DFT results

formula, method, remark, per-path rate constant for hopping along the foot of the step at 25 °C [s⁻¹], per-path rate constant for hopping along the foot of the step at 100 °C [s⁻¹], per-path rate constant for hopping along the foot of the step at 250 °C [s⁻¹], per-path rate constant for hopping along the foot of the step at 400 °C [s⁻¹]
single Cu adatom at a B-type step on Cu(111) with Ag in every other edge site, transition-state theory on RPBE with r2SCAN+rVV10's prefactor, "the same calculation in r2SCAN+rVV10 missed its lab check on barriers; the adatom is metastable, as it's lower once it enters or rearranges the surface; the added element's arrangement is assumed", 36000, 1.4e+06, 8.5e+07, 8.4e+08